Crystal, Space group, Case, Theory, Remark, Result
ordered Sn₀.₅Ge₀.₂₅Si₀.₂₅O₂, #12, -, GGA-PBEsol, -, K_0 225 GPa
HfWSe₂Te₂, #187, -, rVV10+SOC, -, density of states within about 0.2 eV of the Fermi energy 0.410 states/eV per atom
Ba3La, P-6m2, on the lattice of Ba3Sr, HSE, -, density of states within about 0.2 eV of the Fermi energy 1.789 states/eV per atom
ordered BaMg₀.₅Cd₁.₅Ge₂, #21, -0.5% (001) biaxial strain, r²SCAN, without LO-TO splitting, ω_max(Γ) 243 cm⁻¹
Mg2YZn3, P4/mmm, -, HSE12s, without LO-TO splitting, ω_max(Γ) 244 cm⁻¹
Ca2Pt3Cu, R-3m, -, GGA-PBEsol, -, volume per atom 17.7 Å³ per atom
Sr₃In₄O₉, #155, -, MGGAC, -, average electron effective mass 0.33 m_e
Na₃Sr₃AsSb₂, #189, -, HSE, -, unit-cell parameter a 8.140 Å; c-axis length 4.776 Å; density 3.940 g/cc; mean NN distance 3.159 Å; Sr–neighbour distance averaged over the 11 closest atoms 3.593 Å